Crystal & Symmetry & Case & Theory & Remark & Result \\
\hline
ZnSiN2 & R-3m & - & DFT (PBEsol) & - & volume 12.3 Å³ per atom \\
monoclinic AlGaMgS3Se & Cm, No. 8 & - & WC & doubtful: it includes the strain energy of another functional's geometry & total energy with respect to the P1-ordered phase 15.91 meV/atom \\
Cu6Sn & R-3m & - & r2SCAN meta-GGA & - & mean density of states in a window of roughly ±0.2 eV centred on EF 0.276 states/eV per atom \\
cubic AuRuSc2 & Fm-3m, No. 225 & - & DFT (PBEsol) & - & volume 17.2 Å³ per atom \\
tetragonal Zr2CuSb3 & P-4m2, No. 115 & - & r2SCAN+rVV10 & - & mean density of states in a window of roughly ±0.2 eV centred on EF 0.492 states/eV per atom \\
tetragonal Al2PtRh2IrMn2 & P-4m2, No. 115 & P-4m2-ordered, unlike-pair fraction 100% & PBEsol+DMFT & - & maximum long-time d-shell magnetic moment in the paramagnetic phase 3.907 μ_B; maximum instantaneous local moment of a d shell 4.018 μ_B \\
tetragonal Cs2MnBr4 (cesium tetrabromomanganate) & I4/mmm, No. 139 & - & HISS & not the ground state & θD^el 133.9 K \\
orthorhombic Cd2Ni3Pt3 & Pmmm, No. 47 & - & DFT (PBEsol) & - & isotropic aggregate VP 4.416 km/s; shear sound speed (polycrystalline) 2.118 km/s; θD^el 292.8 K \\
monoclinic Pt3Cu3Co2 & Pm, No. 6 & same cell size and shape as Co2Cu3Ni3 & HSE06 hybrid DFT & - & magnetic moment 0.57 μB/atom \\
RbKCdO2 & I4mm & - & DFT (PBEsol) & - & hole effective mass (harmonic mean over directions) 1.970 m0; Voigt–Reuss–Hill shear modulus 12.93 GPa; polycrystalline Young's modulus (Hill) 33.89 GPa; elastic constant C11 39.11 GPa; elastic constant C12 16.32 GPa \\
trigonal Cu3Ag2Ru & P3m1, No. 156 & under biaxial strain of +1.2% in the (0001) plane & DFT (PBEsol) & - & cell length a 2.711 angstrom; c 13.04 angstrom; density 10.16 g/cm³; mean NN distance 2.598 angstrom; smallest first-neighbour distance of silver 2.706 angstrom; maximum first-shell bond length around silver 2.846 angstrom \\
tetragonal MgLi2SiS4 & I-4, No. 82 & - & HSE06 hybrid DFT & - & CBM effective mass 0.48 m0 \\
ScNbNi4Al2 & P-6m2 & - & SevenNet-l3i5 (machine-learned potential) & - & incompressibility 154 GPa \\
Zr2V2B3 & C2/m & - & DFT (PBEsol) & - & volume 13.3 Å³ per atom \\
hexagonal ZnPo (zinc polonide) & P63mc, No. 186 & - & PBEsol+SOC & - & relative energy vs. the sphalerite-type polymorph 12.60 meV/atom \\
tetragonal SnSiAs2 & I-42d, No. 122 & - & HSE06 hybrid DFT & doubtful: it includes the strain energy of another functional's geometry & formation energy 0.11 eV per atom \\